Compound & Space group & System & Functional & Remark & Result & measured \\
\hline
Bi$_{2}$Te$_{3}$ & R3m, No. 160 & free-standing 2D crystal, 2 layers & r²SCAN+D4 & - & ionisation energy 5.33 eV & Bi2Te3 (R-3m): ionisation energy 5.3 eV (photoemission threshold) \\
ordered MoS$_{0.5}$Se$_{0.5}$Te & P1, No. 1 & point defect $\mathrm{Sb_{Se}}$, 1 in 6 & PET-OMat-S (machine-learned potential) & doubtful: it includes the strain energy of another functional's geometry & substitution energy E$_{sub}$ 1.52 eV & - \\
PtS$_{7}$Sn$_{2}$TeV & Cm, No. 8 & - & PBEsol+SOC & - & net magnetization 0.12 μ_B/atom & - \\
Sr4Ir2CdIn3 & Cm & - & DFT (r2SCAN) & - & D$_{calc}$ 6.861 g/cm^3; average distance from each atom to its closest neighbor 2.913 Å; conventional-cell β 114.0 degrees; average distance between Cd and its 2 nearest neighbours 2.764 Å; average distance between In and its 2 nearest neighbours 2.816 Å & - \\
MgLaPtIn3 & Pmma & - & MVS & - & DOS within ~0.4 eV of E$_{F}$ 0.284 states/eV per atom & - \\
Ba$_{2}$LaO$_{6}$Ta & R$\bar{3}$, No. 148 & point defect $\mathrm{Ce_{Ba}}$, 12.5% Ce & hybrid DFT (HSE06) & - & largest local magnetic moment (spin contribution) 1.071 μB & - \\
As$_{3}$BiPd$_{4}$ & Imm2, No. 44 & (010)-oriented surface, 12.0 Å film & optB88-vdW & doubtful: it includes the strain energy of another functional's geometry & surface energy per unit area 1.10 J/m^2 & - \\
Nb2Ru3Al & P4/mmm & neutral Nb-on-Ru antisite (8-fold site), 24-atom cell, from the pure elements & PET-OMAD-S (machine-learned potential) & - & energy of formation -0.08 eV & - \\
Mg7TiH16 & Fm-3m & - & DFT (r2SCAN) & - & DOS within ~0.4 eV of E$_{F}$ 0.051 states/eV per atom; largest local magnetic moment (spin contribution) 0.939 μB & - \\
AgBa$_{2}$IrN & P4/mmm, No. 123 & point defect $\mathrm{V_{N}}$ (q = 0), 30-atom cell & hybrid DFT (HSE06) & - & DOS within ~0.4 eV of E$_{F}$ 0.377 states/eV per atom & - \\
Al$_{5}$La$_{3}$Ni & P31m, No. 157 & point defect $\mathrm{V_{Al}}$ (q = 0) (6-fold site), 27-atom cell, from the pure elements & MACE-MPA-0 (machine-learned potential) & - & energy of formation 1.87 eV & - \\
ordered AlAs$_{0.5}$Sb$_{0.5}$ & P3m1, No. 156 & (11$\bar{2}$0)-oriented surface, 4.2 Å film & DFT (r2SCAN) & - & electron affinity 3.68 eV & - \\
O$_{3}$SiZn & Pnc2, No. 30 & (010)-oriented surface, 14.4 Å film & optB88-vdW & - & ionisation energy 6.74 eV & - \\
ordered MgZr$_{0.5}$Ti$_{0.5}$O$_{3}$ & R3, No. 146 & - & N12 & - & atomic volume 10.6 Å3/atom & - \\
Co$_{2}$GaIr & F$\bar{4}$3m, No. 216 & point defect $\mathrm{Mn_{Co}}$ (next to 4 Co and 4 Ir), 1 in 16 & optPBE-vdW & - & DOS within ~0.4 eV of E$_{F}$ 0.983 states/eV per atom; spin polarization P close to the Fermi level -49.82 %; largest local magnetic moment (spin contribution) 3.084 μB & - \\
IrSiTe & P21/c & - & DFT (r2SCAN) & - & hole effective mass (harmonic mean over directions) 0.358 m0 & - \\
C$_{2}$NTi$_{9}$Zn$_{3}$ & P$\bar{3}$m1, No. 164 & - & hybrid DFT (HSE06) & - & calculated band gap 0.00 eV & - \\
RbCl2F & P4/mmm & - & hybrid DFT (HSE06) & - & calculated smallest valence-to-conduction band gap at the same k-point 4.221 eV & - \\
Sr3AsSb & Pmmn & - & PET-MAD-S 1.6+D3(BJ) (machine-learned potential) & - & ΔE$_{f}$ -1.33 eV per atom & - \\
Nb2W3Mo2 & R-3m & neutral Mo-on-Nb antisite, 28-atom cell & r²SCAN-L & - & DOS within ~0.4 eV of E$_{F}$ 0.462 states/eV per atom & - \\
B20 NiSi & P213 & Mn substituting for Si, 1 in 16 & DFT (PBEsol) & - & substitution energy E$_{sub}$ -0.30 eV & - \\
Al$_{3}$Cu$_{2}$ & P$\bar{3}$m1, No. 164 & point defect $\mathrm{As_{Cu}}$, 1 in 12 & DFT (r2SCAN) & - & a-axis length 4.098 Å; unit cell dimension c 5.167 Å; mean distance between the dopant and its 11 nearest neighbours 2.898 Å; atomic volume change ΔΩ/Ω$_{0}$ 3.343 % & - \\
Co$_{8}$Fe$_{3}$Ga$_{5}$ & R$\bar{3}$m, No. 166 & point defect $\mathrm{Ga_{Fe}}$ (q = 0) (site 1 of 2), 48-atom cell & r²SCAN+rVV10 & - & DOS within ~0.4 eV of E$_{F}$ 0.525 states/eV per atom; spin polarization P close to the Fermi level -18.77 %; total magnetization of the cell 45.28 μB; largest local magnetic moment (spin contribution) 2.996 μB & - \\
MgPdSi$_{2}$Sr & I$\bar{4}$m2, No. 119 & (100)-oriented surface, 6.3 Å film & hybrid DFT (HSE06) & - & work function φ 3.63 eV & - \\
CuHfPt$_{6}$ & P4/mmm, No. 123 & point defect $\mathrm{Zn_{Cu}}$, 1 in 4 & DFT (PBEsol) & - & DOS within ~0.4 eV of E$_{F}$ 0.733 states/eV per atom & - \\
Nb$_{8}$Ta$_{3}$ & C2/m, No. 12 & point defect $\mathrm{V_{Nb}}$ (q = 0) (next to 7 Nb and 1 Ta), 33-atom cell, Ta-rich & r²SCAN+SOC & doubtful: it includes the strain energy of another functional's geometry & energy of formation 2.97 eV & - \\
As$_{2}$BiSbSr$_{4}$Zn$_{2}$ & Cm, No. 8 & - & WC & doubtful: the gap is so narrow that the bands may be inverted & hole effective mass (harmonic mean over directions) 0.133 m0 & - \\
O$_{6}$V$_{2}$Zn & Amm2, No. 38 & point defect $\mathrm{He_{i}}$ (q = 0), 36-atom cell & DFT (r2SCAN) & - & maximum displacement of a host atom from its unrelaxed position 0.083 Å & - \\
ordered Hf$_{1.5}$Zr$_{0.5}$Pd & P4mm, No. 99 & - & PET-OMAD-S (machine-learned potential) & - & bulk modulus B$_{0}$ 130 GPa & - \\
CuGaLa & P$\bar{6}$2m, No. 189 & (10$\bar{1}$0)-oriented surface, 6.1 Å film & hybrid DFT (HSE06) & doubtful: it includes the strain energy of another functional's geometry & surface energy per unit area 1.07 J/m^2 & - \\
Al$_{5}$As$_{6}$In & P31m, No. 157 & - & hybrid DFT (HSE06) & - & bulk modulus B$_{0}$ 73 GPa & - \\
Gd$_{2}$O$_{5}$Zr & Cmcm, No. 63 & (001)-oriented surface, 16.3 Å film & rigid-ion Morse (force field) & - & surface energy per unit area 1.01 J/m^2 & - \\